First-principles data

Formula; Symmetry; Functional; Theoretical VBM–CBM gap [eV]
La2Pd4InSb3; P-4m2; HSE06; 0.00
rhombohedral InSiPo; R-3m, no. 166; HSE06; 0.49
cubic VCrCoSi; F-43m, no. 216; HSE06; 1.00
orthorhombic MnCr2AsO8; Cmmm, no. 65; HSE06; 0.00